Task: estimate the rev-vdW-DF2//r2SCAN+rVV10 result for the reaction Si(nPr)(OMe)3 → C6H15O3Si* + H* (by C-H scission; Si(nPr)(OMe)3 = trimethoxy(propyl)silane) on clean (0001) facet of Ru (slab cell with a surface area of 1.01 nm²) (remark: not checked against measurements).
Answer: reaction energy (from the separated reactants to the adsorbed products, with the surface annealed) -1.81 eV